| Crystal | Space group | Case | Method | Remark | Lowest principal value of the saddle's elastic dipole less the ground state's orientation average (positive if it expands the crystal) [eV] | Middle principal value of the saddle's elastic dipole less the ground state's orientation average (positive if it expands the crystal) [eV] | Highest principal value of the saddle's elastic dipole less the ground state's orientation average (positive if it expands the crystal) [eV] |
|---|---|---|---|---|---|---|---|
| wurtzite gallium nitride | P63mc, hexagonal | F–vacancy pair moving on the N sublattice, path: the lowest for long-range travel within one plane, charge +3 | DFT-PBEsol | the pair may not be bound; a rival form or path lies close; not checked against measurements | -0.6 | 4.2 | 11.3 |
| fcc Ir | Fm-3m | Mo migration by the vacancy mechanism, path: the lowest for long-range travel, on Ir's site, paired with a vacancy of Ir | DFT-PBEsol | a rival form or path lies close; this method missed its lab check | 1.8 | 2.4 | 17.1 |
| alpha-quartz germanium dioxide | P3121, trigonal | Cl–vacancy pair moving on the O sublattice, path: the lowest for long-range travel along one line, charge +1 | DFT-r2SCAN | a rival form or path lies close; not checked against measurements | -3.2 | -0.9 | 2.2 |
| zinc-blende SiGe | F-43m | Mn migration by the interstitial mechanism, an ordered alloy, path: the lowest for long-range travel, charge +1 | DFT-r2SCAN | not checked against measurements | 1.3 | 2.0 | 6.0 |
| 3C-silicon carbide | - | N–vacancy pair moving on the C sublattice, path: the lowest for long-range travel, charge +2 | DFT-HSE06 | a rival form or path lies close; the pair may not be bound; not checked against measurements | -12.4 | -5.1 | 25.9 |
| tantalum | Im-3m, cubic | Si–vacancy pair moving on the Ta sublattice, path: the lowest for long-range travel | DFT-r2SCAN | a rival form or path lies close; the same calculation in PBEsol missed its lab check | -3.3 | 2.1 | 2.9 |
| corundum (alumina) | - | Be(i) diffusion, path: the lowest for long-range travel, charge +2 | DFT-PBEsol | not checked against measurements | -5.7 | 7.6 | 18.4 |
| HfO2 | Pca21 | N migration by the interstitial mechanism, path: the lowest for long-range travel along one line, charge -3 | DFT-PBEsol | depends on the cell's size; a rival form or path lies close; not checked against measurements | -7.5 | -6.9 | 6.3 |
| diamond cubic silicon | - | Zn(i) diffusion, path: the lowest for long-range travel, charge 0 | DFT-r2SCAN | this method missed its lab check | -9.2 | 6.4 | 6.4 |
| zinc-blende GaAs | F-43m | Ti migration by the interstitial mechanism, path: the lowest for long-range travel, charge +2 | DFT-r2SCAN | this method missed its lab check | 2.9 | 5.1 | 6.2 |
| IGZO | P2/m, monoclinic | As(i) diffusion, with its cations ordered, path: the lowest for long-range travel along one line, charge +3 | DFT-HSE06 | a rival form or path lies close; not checked against measurements | -4.1 | 3.5 | 9.6 |
| cubic scandium oxide | Ia-3, cubic | B–vacancy pair moving on the Sc sublattice, path: the lowest for long-range travel, charge -3 | DFT-r2SCAN | a rival form or path lies close; not checked against measurements | -9.7 | -3.7 | 10.7 |
| rock-salt TiN | Fm-3m | Pt migration by the vacancy mechanism, path: the lowest for long-range travel, on Ti's site, paired with a vacancy of Ti | DFT-r2SCAN | not checked against measurements | 3.8 | 4.1 | 27.2 |
| Au | Fm-3m | V migration by the vacancy mechanism, path: the lowest for long-range travel, on Au's site, paired with a vacancy of Au | DFT-PBEsol | this method missed its lab check | 1.5 | 1.9 | 7.6 |
| monoclinic ZrO2 | P21/c | Si migration by the vacancy mechanism, path: the lowest for long-range travel within one plane, on Zr's site, paired with a vacancy of Zr, charge -4 | DFT-PBEsol | a rival form or path lies close; not checked against measurements | -30.2 | -18.0 | -0.8 |
| diamond (carbon) | - | Na(i) diffusion, path: the lowest for long-range travel, charge +1 | DFT-PBEsol | the same calculation in r2SCAN missed its lab check | -27.3 | 17.7 | 17.7 |